elementary step CCHCHCC* + * → CHCC* + CHC* on Mo(110)
functional: optB88-vdW//rev-vdW-DF2
remark: the same calculation in rev-vdW-DF2 missed its lab check
forward barrier Ea,fwd, referenced to the adsorbed reactant: 1.16 eV